crystal, case, theory, remark, In 3d core-level binding energy shift relative to the In average in the defect-free film [eV]
InGaZnO4 in a low-density amorphous state at 5.53 g/cm³, "In atom (with a share of the trapped electrons; neighbours O at 2.14, 2.14, 2.31 and 2.58 Å; H at 2.31 Å; nearest metal Zn at 2.60 Å; 2.27 Å from the defect) at an O vacancy holding one H (charge -1; as H on metal; the missing O was bonded to 1 In and 2 Ga; nearest metals Ga at 1.6 Å, In at 2.3 Å, Ga at 2.6 Å, Zn at 3.5 Å and Ga at 3.5 Å)", HSE06 ΔSCF on r2SCAN geometries, "not checked against measurements; a learned potential made the glass; metals trap two of the electrons, and in HSE06 such forms are almost never as stable as charge +1; includes a lasting rearrangement of the glass; without the cell's charged background, about 0.2 eV higher per unit of positive charge", -0.51